Simulation summary

Formula	Symmetry	Case	Functional	Remark	Calculated band gap [eV]	measured
ordered GeS0.8Se1.2	No. 164	(0001) plane strained biaxially by +3.6%, remaining dimensions unchanged	vdW-DF-C09	-	0.00	-
Sc2GaAlN4	No. 160	-	PBE	-	0.74	-
LaLuAl2O6	P-3m1	+0.75% biaxial strain in the (11-20) plane	mBJ	-	4.49	-
Si3C	No. 160	uniaxial [0001] strain of -2%	GFN1-xTB (tight binding)	doubtful: it relaxed to a cell whose proportions differ from the given one's by over 8%	0.00	-
InGa3Se3S	No. 156	-	PBE0+D3(BJ)-ATM	-	2.02	-
geikielite (magnesium titanium trioxide)	-	-	GW (G0W0@PBE)	-	5.57	band gap 3.7 eV (298 K)
TaWMoP3	No. 8	(100) plane strained biaxially by -1%	LDA	-	0.00	-
In2SeS	-	sheet	HSE06	-	2.72	-
MoSeTe	P-6m2	+2.4% biaxial strain in the (0001) plane, other dimensions held	GLLB-SC	-	0.44	-
phi-AgIn2	-	(100) plane strained biaxially by +3.6%	LDA	-	0.00	unstrained AgIn2 (C16, I4/mcm): band gap 0 eV (a metal, no gap)
Ti7NiSi8	Pm	-2.25% biaxial strain in the (001) plane, other dimensions held	PBEsol	-	0.00	-
ordered Ga0.5Al0.5As	No. 6	-	LDA	-	0.92	-
tungsten(IV) selenide	-	two-dimensional (2D) nanosheet	PBE	-	1.56	-
NaCaBO3	C2/c	-	HSE06@PBE	-	5.06	-
PbSiSb2	No. 160	under 2 GPa pressure	PBE+SOC	-	0.00	-
cesium silicofluoride	No. 225	+2% [111] uniaxial strain, lateral dimensions fixed	LDA	-	7.34	-